compound	space group	method	remark	result
Cd4MgS4Se	R3m	SG4	-	orientationally averaged effective hole mass (harmonic average) 0.363 mₑ
Li2TlAsO4	I-42m	MVS	-	orientationally averaged effective hole mass (harmonic average) 1.166 mₑ
LuAgSe2	P2/m	TASK	-	orientationally averaged effective hole mass (harmonic average) 0.386 mₑ
Zn3ScAlS6	R3m	rVV10	doubtful: the gap is so narrow that the bands may be inverted	orientationally averaged effective hole mass (harmonic average) 0.784 mₑ
InGaV2O8	C2/m	DFT-PBEsol	doubtful	orientationally averaged effective hole mass (harmonic average) 1.875 mₑ
CdPSeTe2	C2/m	r²SCAN+D3(BJ)	-	orientationally averaged effective hole mass (harmonic average) 0.571 mₑ
CdZn3SeS3	Amm2	rMGGAC	-	orientationally averaged effective hole mass (harmonic average) 0.486 mₑ
NaAlHfO4	I-4	DFT-HSE06	doubtful	orientationally averaged effective hole mass (harmonic average) 3.630 mₑ
KLiSe	P-6m2	WC	-	orientationally averaged effective hole mass (harmonic average) 0.938 mₑ; Hill shear modulus 15.57 GPa; VRH Young's modulus 38.36 GPa; c11 57.16 GPa; c12 19.53 GPa
CaGa2Se4	I422	optB88-vdW	-	orientationally averaged effective hole mass (harmonic average) 0.625 mₑ
Al6PAs2Sb3	P3m1	DFT-r2SCAN	-	orientationally averaged effective hole mass (harmonic average) 0.278 mₑ
Nb3VO10	Pm	SCAN+rVV10	doubtful	orientationally averaged effective hole mass (harmonic average) 2.324 mₑ